DFT results

* amorphous phase of HfO2, one N2 molecule, at the bottleneck of one simulation cell, within a ring of 4 Hf and 4 O, centered 1.88 Å from the nearest atom of the unperturbed glass, shortest contact N···O 2.24 Å: rev-vdW-DF2 on r²SCAN+rVV10 geometries (remark: not checked against measurements; a learned potential made the glass; bonds of the glass change; for the intact gas, which may also react with the glass; a lower path may be missing) activation energy of permeability (peak of the lowest-barrier path across the glass, gas-phase reference) 4.13 eV, Ea for diffusion (highest transition state on the easiest route through the glass vs. the most stable site) 2.66 eV
* amorphous Si46N32C26H28 (SiCN:H, [H] = 21 at.%), one He atom, at the bottleneck window of one cell, a ring made up of 9 Si, 4 C and 5 N, centered 1.49 Å from the nearest atom of the guest-free glass, shortest contact r(He···H) = 1.72 Å: PBE0-D3(BJ) on r²SCAN+rVV10 geometries (remark: not checked against measurements; the glass is a bond-switching model) activation energy of permeability (peak of the lowest-barrier path across the glass, gas-phase reference) 0.56 eV, Ea for diffusion (highest transition state on the easiest route through the glass vs. the most stable site) 0.58 eV
* amorphous Si40O40N18C10H14 cell representing SiOCN with 11 at.% H, one CH4 molecule: r²SCAN+rVV10 (remark: not checked against measurements; the glass is a bond-switching model) median Ea for permeation (highest transition state on the easiest route through the glass vs. the free gas, n = 5 cells) 1.24 eV, ZPE-corrected permeation barrier (highest point on the lowest-barrier path through the glass, relative to the free gas, median of 5 cells) 1.38 eV, migration barrier from the lowest-energy site to the highest saddle point on the most favorable path through the glass, median across 5 simulation cells 1.62 eV, diffusion activation barrier ED with zero-point vibrational energy (deepest well to the highest point on the easiest path through the amorphous matrix, median for 5 cells) 1.71 eV
* OSG (SiCOH) with two methyl groups per three Si atoms (modeled as Si27C18O45H54), one He atom, diffusion bottleneck in a single cell, its center 1.88 Å from the closest atom of the guest-free glass, closest contact d(He–H) = 2.03 Å: r²SCAN+rVV10 (remark: not checked against measurements; the glass is a bond-switching model) activation energy of permeability (peak of the lowest-barrier path across the glass, gas-phase reference) 0.18 eV, Ea for diffusion (highest transition state on the easiest route through the glass vs. the most stable site) 0.21 eV, zero-point energy correction to the permeation barrier 0.03 eV
* C96H54 model of a-C:H at 36 at% H, one N2 molecule, diffusion bottleneck in a single cell, its center 1.81 Å from the closest atom of the guest-free glass, closest contact d(N–H) = 1.89 Å: r²SCAN+rVV10 (remark: not checked against measurements; the glass is a bond-switching model; for the intact gas, which may also react with the glass) activation energy of permeability (peak of the lowest-barrier path across the glass, gas-phase reference) 1.20 eV, Ea for diffusion (highest transition state on the easiest route through the glass vs. the most stable site) 1.53 eV, zero-point energy correction to the permeation barrier 0.06 eV
* amorphous phase of HfSiO4, one H2O molecule, at one cell's limiting aperture, a ring window of 2 Hf, 5 Si and 7 O atoms, centered 1.82 Å from the closest atom of the undeformed glass, nearest contact H–O 1.77 Å: PBE0-D3(BJ) on r²SCAN+rVV10 geometries (remark: not checked against measurements; a learned potential made the glass; for the intact gas, which may also react with the glass) activation energy of permeability (peak of the lowest-barrier path across the glass, gas-phase reference) 0.27 eV, Ea for diffusion (highest transition state on the easiest route through the glass vs. the most stable site) 1.54 eV
* densified SiO2 glass, one Kr atom, at the bottleneck of one simulation cell, within a ring of 9 Si and 9 O, centered 2.16 Å from the nearest atom of the unperturbed glass, shortest contact Kr···O 2.62 Å: rev-vdW-DF2 on r²SCAN+rVV10 geometries (remark: not checked against measurements; the glass is a bond-switching model) activation energy of permeability (peak of the lowest-barrier path across the glass, gas-phase reference) 3.12 eV, Ea for diffusion (highest transition state on the easiest route through the glass vs. the most stable site) 2.77 eV
* amorphous organosilica (SiCOH) with a quarter of its siloxane linkages replaced by Si-CH2-Si (represented by Si32C16O48H32), one Ne atom: PBE0-D3(BJ) on r²SCAN+rVV10 geometries (remark: not checked against measurements; the glass is a bond-switching model) median Ea for permeation (highest transition state on the easiest route through the glass vs. the free gas, n = 5 cells) 0.28 eV, migration barrier from the lowest-energy site to the highest saddle point on the most favorable path through the glass, median across 5 simulation cells 0.35 eV
* Si30C10O55H30 model of organosilicate glass (SiCOH) with a methyl-to-silicon ratio of 1:3, one HCl molecule, at the bottleneck of one simulation cell, centered 1.48 Å from the nearest atom of the unperturbed glass, shortest guest–host contact H···H 1.78 Å: rev-vdW-DF2 on r²SCAN+rVV10 geometries (remark: not checked against measurements; the glass is a bond-switching model; the top is approximate, as no saddle converged) activation energy of permeability (peak of the lowest-barrier path across the glass, gas-phase reference) 0.04 eV, Ea for diffusion (highest transition state on the easiest route through the glass vs. the most stable site) 0.46 eV
* amorphous phase of Al2O3, one H2 molecule, at the bottleneck of one simulation cell, within a ring of 5 Al and 5 O, centered 1.77 Å from the nearest atom of the unperturbed glass, shortest contact H···O 1.76 Å: r²SCAN+rVV10 (remark: not checked against measurements; a learned potential made the glass) activation energy of permeability (peak of the lowest-barrier path across the glass, gas-phase reference) 1.48 eV, Ea for diffusion (highest transition state on the easiest route through the glass vs. the most stable site) 1.53 eV, zero-point energy correction to the permeation barrier 0.23 eV
* amorphous Si4O5N2, one CO2 molecule, at one cell's bottleneck, in a ring of 6 Si, 1 N and 5 O atoms, centred 1.97 Å from the nearest atom of the undisturbed glass, closest contact C to O 2.43 Å: PBE0-D3(BJ) on r²SCAN+rVV10 geometries (remark: not checked against measurements; a learned potential made the glass; for the intact gas, which may also react with the glass) activation energy of permeability (peak of the lowest-barrier path across the glass, gas-phase reference) 1.58 eV, Ea for diffusion (highest transition state on the easiest route through the glass vs. the most stable site) 2.03 eV
* hydrogenated amorphous silicon carbonitride (SiCN:H) with 39% H (modelled as Si36N22C28H54), one He atom, at one cell's bottleneck, in a ring of 12 Si, 5 C and 7 N atoms, centred 1.76 Å from the nearest atom of the undisturbed glass, closest contact He to H 1.93 Å: rev-vdW-DF2 on r²SCAN+rVV10 geometries (remark: not checked against measurements; the glass is a bond-switching model) activation energy of permeability (peak of the lowest-barrier path across the glass, gas-phase reference) 0.47 eV, Ea for diffusion (highest transition state on the easiest route through the glass vs. the most stable site) 0.52 eV
* hydrogenated a-Si containing 10 atomic percent hydrogen (represented by H12Si108), one HCl molecule, at the bottleneck of one cell, 11-membered Si ring, centered 1.25 Å from the nearest atom of the unperturbed glass, shortest contact H–H 1.99 Å: rev-vdW-DF2 on r²SCAN+rVV10 geometries (remark: not checked against measurements; a learned potential made the glass; for the intact gas, which may also react with the glass) activation energy of permeability (peak of the lowest-barrier path across the glass, gas-phase reference) 2.69 eV, Ea for diffusion (highest transition state on the easiest route through the glass vs. the most stable site) 2.46 eV
* BPSG with an atomic ratio B:P:Si = 3:2:14 (modeled as Si28B6P4O75), one N2 molecule, one simulation cell's bottleneck, Si5B2O7 ring, centered 1.97 Å from the closest atom of the pristine glass, closest contact N···B = 2.59 Å: r²SCAN on r²SCAN+rVV10 geometries (remark: not checked against measurements; the glass is a bond-switching model) activation energy of permeability (peak of the lowest-barrier path across the glass, gas-phase reference) 1.30 eV, Ea for diffusion (highest transition state on the easiest route through the glass vs. the most stable site) 1.25 eV
* amorphous ZrO2, one He atom, at one cell's bottleneck, in a ring of 4 Zr and 4 O atoms, centred 1.55 Å from the nearest atom of the undisturbed glass, closest contact He to O 2.03 Å: rev-vdW-DF2 on r²SCAN+rVV10 geometries (remark: not checked against measurements; a learned potential made the glass; bonds of the glass change) activation energy of permeability (peak of the lowest-barrier path across the glass, gas-phase reference) 1.84 eV, Ea for diffusion (highest transition state on the easiest route through the glass vs. the most stable site) 1.46 eV
* amorphous phase of Al2SiO5, one He atom: rev-vdW-DF2 on r²SCAN+rVV10 geometries (remark: not checked against measurements; a learned potential made the glass) median Ea for permeation (highest transition state on the easiest route through the glass vs. the free gas, n = 5 cells) 0.99 eV
* phosphosilicate glass (PSG) with P:Si = 1:8 (Si32P4O74 model), one NO molecule, at one cell's limiting aperture, a ring window of 9 Si, 1 P and 10 O atoms, centered 2.25 Å from the closest atom of the undeformed glass, nearest contact N–O 2.37 Å: rev-vdW-DF2 on r²SCAN+rVV10 geometries (remark: not checked against measurements; the glass is a bond-switching model; the search can miss sites where the gas takes an electron or reacts) activation energy of permeability (peak of the lowest-barrier path across the glass, gas-phase reference) 0.61 eV, Ea for diffusion (highest transition state on the easiest route through the glass vs. the most stable site) 0.87 eV
* amorphous SiO2 with one OH group to six Si (modelled as Si36O75H6), one Ar atom, at one cell's bottleneck, in a ring of 7 Si and 7 O atoms, centred 2.17 Å from the nearest atom of the undisturbed glass, closest contact Ar to O 2.69 Å: rev-vdW-DF2 on r²SCAN+rVV10 geometries (remark: not checked against measurements; the glass is a bond-switching model) activation energy of permeability (peak of the lowest-barrier path across the glass, gas-phase reference) 0.98 eV, Ea for diffusion (highest transition state on the easiest route through the glass vs. the most stable site) 1.24 eV
* amorphous silicon oxycarbide with 9% C and no H (modelled as Si42C10O64), one Ar atom: PBE0-D3(BJ) on r²SCAN+rVV10 geometries (remark: not checked against measurements; the glass is a bond-switching model; in some cells the top is approximate, as no saddle converged) median Ea for permeation (highest transition state on the easiest route through the glass vs. the free gas, n = 5 cells) 0.90 eV, migration barrier from the lowest-energy site to the highest saddle point on the most favorable path through the glass, median across 5 simulation cells 1.16 eV
* amorphous TiSi2O6, one H2 molecule, at one cell's bottleneck, in a ring of 2 Ti, 4 Si and 6 O atoms, centred 1.94 Å from the nearest atom of the undisturbed glass, closest contact H to O 2.26 Å: PBE0-D3(BJ) on r²SCAN+rVV10 geometries (remark: not checked against measurements; a learned potential made the glass) activation energy of permeability (peak of the lowest-barrier path across the glass, gas-phase reference) 0.30 eV
* amorphous Si28B24N54C8H10 cell representing SiBCN with 8 at.% H, one Ar atom, at the bottleneck window of one cell, a ring made up of 8 Si, 3 B and 11 N, centered 1.98 Å from the nearest atom of the guest-free glass, shortest contact r(Ar···H) = 2.27 Å: r²SCAN+rVV10 (remark: not checked against measurements; the glass is a bond-switching model) activation energy of permeability (peak of the lowest-barrier path across the glass, gas-phase reference) 1.52 eV, zero-point energy correction to the permeation barrier 0.03 eV
* a-SiC:H with 42 at.% H (modeled as Si40C44H60), one HF molecule, at the limiting constriction of one model cell, a ring with 12 Si and 12 C, centered 1.52 Å from the closest atom of the gas-free glass, tightest contact H–H at 1.15 Å: r²SCAN+rVV10 (remark: not checked against measurements; the glass is a bond-switching model) activation energy of permeability (peak of the lowest-barrier path across the glass, gas-phase reference) 0.72 eV, Ea for diffusion (highest transition state on the easiest route through the glass vs. the most stable site) 1.09 eV, zero-point energy correction to the permeation barrier 0.06 eV
* amorphous phase of Si2N2O, one He atom, at one cell's limiting aperture, a ring window of 5 Si, 3 N and 2 O atoms, centered 1.58 Å from the closest atom of the undeformed glass, nearest contact He–O 1.99 Å: PBE0-D3(BJ) on r²SCAN+rVV10 geometries (remark: not checked against measurements; a learned potential made the glass) activation energy of permeability (peak of the lowest-barrier path across the glass, gas-phase reference) 1.52 eV, Ea for diffusion (highest transition state on the easiest route through the glass vs. the most stable site) 1.52 eV
* amorphous phase of ZrSiO4, one He atom, at one cell's limiting aperture, a ring window of 3 Zr, 4 Si and 7 O atoms, centered 1.59 Å from the closest atom of the undeformed glass, nearest contact He–O 2.08 Å: r²SCAN on r²SCAN+rVV10 geometries (remark: the same calculation in r2SCAN+rVV10 missed its lab check on average over such films; a learned potential made the glass) activation energy of permeability (peak of the lowest-barrier path across the glass, gas-phase reference) 0.95 eV, Ea for diffusion (highest transition state on the easiest route through the glass vs. the most stable site) 0.94 eV
* amorphous TiO2, one He atom, at one cell's bottleneck, in a ring of 6 Ti and 6 O atoms, centred 1.34 Å from the nearest atom of the undisturbed glass, closest contact He to O 2.02 Å: r²SCAN+rVV10 (remark: not checked against measurements; a learned potential made the glass; bonds of the glass change) activation energy of permeability (peak of the lowest-barrier path across the glass, gas-phase reference) 1.47 eV, Ea for diffusion (highest transition state on the easiest route through the glass vs. the most stable site) 1.39 eV, zero-point energy correction to the permeation barrier 0.07 eV
* amorphous phase of GeS2, one Ar atom, diffusion bottleneck in a single cell, its center 2.48 Å from the closest atom of the guest-free glass, closest contact d(Ar–S) = 3.02 Å: r²SCAN on r²SCAN+rVV10 geometries (remark: not checked against measurements; a learned potential made the glass; the top is approximate, as no saddle converged) activation energy of permeability (peak of the lowest-barrier path across the glass, gas-phase reference) 0.92 eV, Ea for diffusion (highest transition state on the easiest route through the glass vs. the most stable site) 0.90 eV
* amorphous Ga2O3, one H2 molecule: rev-vdW-DF2 on r²SCAN+rVV10 geometries (remark: not checked against measurements; a learned potential made the glass; for the intact gas, which may also react with the glass) median Ea for permeation (highest transition state on the easiest route through the glass vs. the free gas, n = 5 cells) 1.83 eV
* amorphous phase of Nb2O5, one H2 molecule, at the bottleneck of one simulation cell, within a ring of 6 Nb and 6 O, centered 1.95 Å from the nearest atom of the unperturbed glass, shortest contact H···O 1.93 Å: r²SCAN+rVV10 (remark: not checked against measurements; a learned potential made the glass) activation energy of permeability (peak of the lowest-barrier path across the glass, gas-phase reference) 0.70 eV, Ea for diffusion (highest transition state on the easiest route through the glass vs. the most stable site) 0.86 eV, zero-point energy correction to the permeation barrier 0.15 eV
* amorphous Si3N4, one H2 molecule: rev-vdW-DF2 on r²SCAN+rVV10 geometries (remark: not checked against measurements; a learned potential made the glass; for the intact gas, which may also react with the glass; in some cells the gas reacts beyond the saddle) median Ea for permeation (highest transition state on the easiest route through the glass vs. the free gas, n = 5 cells) 2.72 eV, migration barrier from the lowest-energy site to the highest saddle point on the most favorable path through the glass, median across 5 simulation cells 2.67 eV
* BSG (Si30B8O72, B:Si = 4:15), one H2 molecule, at the bottleneck of one simulation cell, within a ring of 8 Si and 8 O, centered 2.09 Å from the nearest atom of the unperturbed glass, shortest contact H···O 2.41 Å: PBE0-D3(BJ) on r²SCAN+rVV10 geometries (remark: not checked against measurements; the glass is a bond-switching model) activation energy of permeability (peak of the lowest-barrier path across the glass, gas-phase reference) 0.24 eV, Ea for diffusion (highest transition state on the easiest route through the glass vs. the most stable site) 0.38 eV